Calculated properties

HgNi$_3$GeS$_2$ (space group No. 166)
functional: r2SCAN
ΔE$_f$: -0.24 eV/atom

cubic MnRbCl$_3$
functional: HSE06
calculated smallest valence-to-conduction band separation at the same k-point: 5.63 eV